Within r²SCAN, of the electrons alone, at long wavelengths, BaPbF4 (P4/mmm) is found to have an index of refraction of 1.641 and a Δn of 0.020.
K2PtAs2 (Cmcm) was studied in r²SCAN, of the electrons alone, where its index of refraction equals 2.854.
Within r²SCAN, of the electrons alone, at long wavelengths, Na4TeO5 (P-1) is found to have an index of refraction of 1.692 and a Δn of 0.081.
Within r²SCAN, of the electrons alone, at long wavelengths, Li2SrGeO4 (I-42m) is found to have an index of refraction of 1.755 and a Δn of 0.022.
Within r²SCAN, of the electrons alone, at long wavelengths, CrTh2TiN6 (R3) is found to have an index of refraction of 3.990 and a Δn of 0.489.
Within r²SCAN, of the electrons alone, at long wavelengths, Na2BaNb2O7 (I4/mmm) is found to have an index of refraction of 2.081 and a Δn of 0.189.
Within r²SCAN, of the electrons alone, at long wavelengths, TiO2-II (Pbcn) is found to have an index of refraction of 2.587 and a Δn of 0.251. When TiO2 (phase not stated) is measured, the refractive index is 2.9 (at 488 nm, 298 K). When TiO2 (rutile, P42/mnm) is measured, the size of the birefringence is 0.2871 (single crystal, at 589 nm, positive uniaxial).
Within r²SCAN, of the electrons alone, at long wavelengths, kolbeckite (ScPO4·2H2O) is found to have an index of refraction of 1.621 and a Δn of 0.038. In experiments on ScPO4·2H2O (P21/c), the refractive index is 1.59 (kolbeckite, at 589 nm).
LiMgBN2 (I-4m2) was studied in r²SCAN, of the electrons alone, at long wavelengths, where its index of refraction equals 1.731 and its Δn equals 0.226.
Within r²SCAN, of the electrons alone, at long wavelengths, ScNbO4 (I41/amd) is found to have an index of refraction of 2.087 and a Δn of 0.081.
Within r²SCAN, of the electrons alone, at long wavelengths, Mg3SbN (Pm-3m) is found to have an index of refraction of 3.220 and a Δn of 0.000.
Within r²SCAN, of the electrons alone, at long wavelengths, RbNaSiO3 (Pc) is found to have an index of refraction of 1.575 and a Δn of 0.026.
KAg2PS4 (I-42m) was studied in r²SCAN, of the electrons alone, at long wavelengths, where its index of refraction equals 2.314 and its Δn equals 0.149.
Within r²SCAN, of the electrons alone, 2H-WSeS (P63mc) is found to have an index of refraction of 3.258 and a Δn of 1.431.
Within r²SCAN, of the electrons alone, at long wavelengths, PdGeS (R3) is found to have an index of refraction of 4.738 and a Δn of 0.209.
NaAl5Ti2O12 (Pbam) was studied in r²SCAN, of the electrons alone, at long wavelengths, where its index of refraction equals 1.899 and its Δn equals 0.190.
Within r²SCAN, of the electrons alone, OsTeS (Pmn21) is found to have an index of refraction of 3.953 and a Δn of 0.259.
Within r²SCAN, of the electrons alone, at long wavelengths, LaBiNb2O8 (C2) is found to have an index of refraction of 2.297 and a Δn of 0.153.
Within r²SCAN, of the electrons alone, at long wavelengths, Tl2GeF6 (Fm-3m) is found to have an index of refraction of 1.617 and a Δn of 0.000.
Within r²SCAN, of the electrons alone, CuSCN (P63mc) is found to have an index of refraction of 2.142 and a Δn of 0.563.
Within r²SCAN, of the electrons alone, at long wavelengths, BaMg2Sb2 (P-3m1) is found to have an index of refraction of 2.958 and a Δn of 0.018.
Na5LiAl2F12 (R3) was studied in r²SCAN, of the electrons alone, at long wavelengths, where its index of refraction equals 1.361 and its Δn equals 0.000.
β-Li3TaO4 (C2/c) was studied in r²SCAN, of the electrons alone, at long wavelengths, where its index of refraction equals 1.888 and its Δn equals 0.108.
Within r²SCAN, of the electrons alone, at long wavelengths, BaZrO3 (Imma) is found to have an index of refraction of 2.118 and a Δn of 0.001.